When substitutional Sb on the Hf site in freestanding 1T-HfS₂ monolayer is calculated with r2SCAN+rVV10 (remark: a lower bound, as the guest's own compounds aren't counted; not checked against measurements), the formation energy when neutral (Hf-rich, with Sb from solid Sb) is 5.23 eV and the formation energy when neutral (S-rich, with Sb from solid Sb) is 0.02 eV.
When free-standing 2H-WSe₂ ML with Ni at one W site and an H atom adsorbed beside it is calculated with DFT-HSE06 (remark: a hybrid suits the metal reservoir poorly; not checked against measurements), the formation energy when neutral (from fcc Ni, H2 gas and bcc W) is 3.46 eV.